Simulation summary

r2SCAN+rVV10 run on Nb(110) on TiSi2(111) (C54 structure) finished: interfacial separation = 1.79 Å